First-principles data

Formula	Symmetry	System	Functional	Remark	Result
Ta$_{2}$N (tantalum heminitride)	P$\bar{3}$m1, No. 164	freestanding [0001]-oriented nanowire, 0.65 nm in diameter,, 12-atom Ta$_{8}$N$_{4}$ repeat unit	RPBE on rescaled r2SCAN geometries	another spin state competes	maximum magnetic moment per atomic site 0.12 μB; minimum local magnetic moment (negative if antiparallel to the largest) -0.03 μB; Σμ_i over all atoms in the 12-atom cell 0.24 μB
CoSi	P213	free-standing 1.75 nm thick (100) film, 32 atomic layers, both faces Co/Si-terminated and cut 0.87 Å above the next Co/Si layer, with 5.2 F atoms/nm² adsorbed in an ordered layer on the top face	PBEsol on rescaled r2SCAN geometries	functionals differ widely on its moments	maximum magnetic moment per atomic site 0.00 μB
HfN (hafnium(III) nitride)	Fm$\bar{3}$m, No. 225	substrate-free layer, 0.64 nm thick, parallel to the (110) plane, 4-atomic-layer-thick film	RPBE on rescaled r2SCAN geometries	functionals differ widely on its moments; another spin state competes	maximum magnetic moment per atomic site 0.34 μB; minimum local magnetic moment (negative if antiparallel to the largest) -0.01 μB; Σμ_i over all atoms in the 8-atom cell 0.70 μB
OsAl	Pm-3m	free-standing 0.8 nm diameter [110] nanowire, 16 atoms per repeat, as Al8Os8	PBEsol on rescaled r2SCAN geometries	partly reconstructed from the ideal cut; functionals differ widely on its moments; its moments gain little, and may vanish with more k-points	maximum magnetic moment per atomic site 0.00 μB
TaSi$_{2}$ (tantalum disilicide)	P6$_{2}$22, No. 180	freestanding [2$\bar{1}$$\bar{1}$0]-oriented nanowire, 1.07 nm in diameter,, 30-atom Ta$_{10}$Si$_{20}$ repeat unit	PBEsol on rescaled r2SCAN geometries	partly reconstructed from the ideal cut; functionals differ widely on its moments	maximum magnetic moment per atomic site 0.00 μB
BeO (beryllium monoxide)	P6$_{3}$mc, No. 186	(0001) cleavage, wz, cut across a 1.65 Å interplanar spacing, Be/O terminations on opposite sides	r2SCAN meta-GGA	-	largest magnetic moment on any atom after rigid separation by 2.6 Å 0.28 μB; largest magnetic moment on any atom after rigid separation by 3.6 Å 0.32 μB
Cu2Al3	P-3m1	free-standing 0.62 nm diameter [10-10] nanowire, 15 atoms per repeat, as Al9Cu6	r2SCAN meta-GGA	magnetic here, unlike the bulk, perhaps spuriously; another spin state competes	maximum magnetic moment per atomic site 0.05 μB; minimum local magnetic moment (negative if antiparallel to the largest) -0.05 μB; Σμ_i over all atoms in the 15-atom cell 0.00 μB
Co (cobalt metal)	Fm$\bar{3}$m, No. 225	substrate-free layer, 2.94 nm thick, parallel to the (100) plane, 17-atomic-layer-thick film	r2SCAN on rescaled PBEsol geometries	a lower magnetic state may have been missed	maximum magnetic moment per atomic site 1.98 μB; minimum local magnetic moment (negative if antiparallel to the largest) 1.84 μB; Σμ_i over all atoms in the 17-atom cell 32.14 μB
Ti (titanium)	P6$_{3}$/mmc, No. 194	freestanding [2$\bar{1}$$\bar{1}$0]-oriented nanowire, 1.03 nm in diameter,, 14 atoms per unit cell	RPBE on rescaled r2SCAN geometries	a lower magnetic state may have been missed	maximum magnetic moment per atomic site 0.89 μB; minimum local magnetic moment (negative if antiparallel to the largest) -0.63 μB; Σμ_i over all atoms in the 14-atom cell 3.25 μB
Rh	Fm-3m	free-standing 3.95 nm thick (111) film, 18 atomic layers	PBEsol on rescaled r2SCAN geometries	functionals differ widely on its moments	maximum magnetic moment per atomic site 0.00 μB
Ru (elemental ruthenium)	P6$_{3}$/mmc, No. 194	cleavage fracture on a (0001) plane decorated with Co_Ru substitutional defects, 7.9 Co atoms/nm² (1 per 2 primitive surface cells), charge-neutral supercell, cleaved between atomic layers 2.13 Å apart	r2SCAN meta-GGA	-	largest magnetic moment on any atom after rigid separation by 2.2 Å 2.01 μB; largest site magnetic moment with the two halves moved rigidly far apart 1.99 μB
WC	P-6m2	free-standing 3.03 nm thick (10-10) film, 24 atomic layers, unlike faces with the top one C-terminated	r2SCAN meta-GGA	magnetic here, unlike the bulk, perhaps spuriously; functionals differ widely on its moments; another spin state competes	maximum magnetic moment per atomic site 0.20 μB; minimum local magnetic moment (negative if antiparallel to the largest) -0.08 μB; Σμ_i over all atoms in the 24-atom cell 0.11 μB
SiO2	P3121	cleavage on the (01-12) plane, α-quartz structure, cut between atomic planes 0.23 Å apart, with O outermost on one side and Si on the other	r2SCAN meta-GGA	the indices depend on the axes' setting, which may be turned 180° about c from the usual one	largest magnetic moment on any atom after rigid separation by 1.4 Å 0.37 μB; largest magnetic moment on any atom after rigid separation by 2.6 Å 0.70 μB; largest magnetic moment on any atom after rigid separation by 3.6 Å 0.72 μB
Fe	Im-3m	cleavage through a sheet of interstitial H in the (100) plane, 3.22 H per nm² or 1 per 4 primitive cells of the plane, neutral cell, cut between atomic planes 1.39 Å apart	GGA-PBEsol	-	largest magnetic moment on any atom after rigid separation by 2.2 Å 2.90 μB; largest site magnetic moment with the two halves moved rigidly far apart 2.88 μB
Al$_{3}$Zr (zirconium trialuminide)	I4/mmm, No. 139	freestanding [110]-oriented nanowire, 1.36 nm in diameter,, D0₂₃ structure, 48 atoms per repeat unit, composition Al$_{36}$Zr$_{12}$	RPBE on rescaled r2SCAN geometries	functionals differ widely on its moments; its moments gain little, and may vanish with more k-points	maximum magnetic moment per atomic site 0.13 μB; minimum local magnetic moment (negative if antiparallel to the largest) -0.03 μB; Σμ_i over all atoms in the 48-atom cell 0.44 μB
AlMo$_{3}$	Pm$\bar{3}$n, No. 223	freestanding [110]-oriented nanowire, 0.44 nm in diameter,, 7-atom Al$_{2}$Mo$_{5}$ repeat unit	RPBE on rescaled r2SCAN geometries	functionals differ widely on its moments	maximum magnetic moment per atomic site 0.84 μB; minimum local magnetic moment (negative if antiparallel to the largest) -0.65 μB; Σμ_i over all atoms in the 7-atom cell 0.09 μB